First-principles data

Formula & Symmetry & System & Method & Remark & Surface energy [J/m²] \\
\hline
Y3Pt & Pnma & (031) surface & r²SCAN & - & 1.06 \\
monoclinic silicon diselenide & P2$_{1}$/c & (001) surface & r2SCAN+rVV10 & - & 0.10 \\
orthorhombic PbGa$_{2}$Te$_{2}$Se$_{2}$ & Cccm & (010) surface & r2SCAN+rVV10 & - & 0.30 \\
K2SnSe3 & P-1 & (100) surface & r2SCAN+rVV10 & - & 0.24 \\
tetragonal MgNiIn$_{4}$ & P4/mmm & (001) surface, no spin & r2SCAN+rVV10 & - & 0.79 \\
HfMoAl & Amm2 & (100) surface & r²SCAN & - & 2.11 \\
cubic Ga$_{3}$AlP$_{4}$ & P-43m & (331) surface & r²SCAN & may be polar & 1.20 \\
A15 V$_{3}$Ge & Pm-3n & (321) surface & r²SCAN & - & 2.38 \\
orthorhombic YNi$_{2}$Ga$_{5}$ & Immm & (110) surface, no spin & r²SCAN & - & 1.26 \\
tetragonal dysprosium niobate & I4$_{1}$/a & (101) surface & r²SCAN & - & 1.26 \\
tetragonal SrSc$_{2}$O$_{2}$ & I4/mmm & (103) surface & GGA-PBEsol & - & 0.68 \\
K3NaCr2O8 & C2/c & (101) surface, no spin & r²SCAN & - & 0.37 \\
orthorhombic NbIBr$_{2}$Cl & Immm & (001) surface & r2SCAN+rVV10 & - & 0.13 \\
filled skutterudite Co$_{4}$SnSb$_{12}$ & - & (110) surface, no spin & r²SCAN & - & 0.75 \\
MgMnO3 & R-3 & (10-17) surface & r2SCAN+U & - & 1.38 \\
monoclinic Y$_{2}$Mo$_{3}$Si$_{4}$ & P2$_{1}$/c & (30-2) surface & r²SCAN & - & 1.96 \\
ilmenite cadmium titanate & - & (0001) surface & r²SCAN & - & 0.85 \\
alpha-calcium pentafluoroaluminate & C2/c & (010) surface & r²SCAN & - & 0.67 \\
Ca2ZnGe2O7 & P-421m & (001) surface & r²SCAN & - & 0.99 \\
orthorhombic HgGeS & Pmmn & (012) surface & r2SCAN+rVV10 & - & 0.30 \\
rhombohedral CdGa$_{4}$Sb$_{4}$S & R3m & (11-23) surface & r2SCAN+rVV10 & - & 0.76 \\
monoclinic CaCu$_{4}$P$_{2}$ & P2$_{1}$/c & (30-2) surface & r²SCAN & - & 0.98 \\
HgBeSe2 & I-42d & (110) surface & r2SCAN+rVV10 & - & 0.47 \\
Ti5Sn3 & P63/mcm & (10-12) surface & r2SCAN+rVV10 & - & 1.71 \\
monoclinic CuIn$_{5}$Te$_{8}$ & C2 & (100) surface & r2SCAN+rVV10 & may be polar & 0.52 \\
orthorhombic Dy$_{11}$Ni$_{4}$In$_{9}$ & Cmmm & (010) surface, no spin & r²SCAN & - & 1.27 \\
1T-niobium ditelluride & P-3m1 & (0001) surface & r2SCAN+rVV10 & - & 0.20 \\
tetragonal CuMg$_{2}$InSe$_{4}$ & I-42m & (211) surface & r²SCAN & - & 0.59 \\
hexagonal Cu$_{2}$HfGa & P6$_{3}$/mmc & (10-16) surface & r²SCAN & - & 2.06 \\
tetragonal CuZn$_{2}$AlSe$_{4}$ & I-4 & (102) surface & r²SCAN & - & 0.48 \\
A15 Nb$_{3}$In & - & (110) surface & r²SCAN & - & 2.08 \\
double perovskite La$_{2}$NiTiO$_{6}$ & - & (111) surface & r2SCAN+U & perhaps lowered by a distortion & 1.21 \\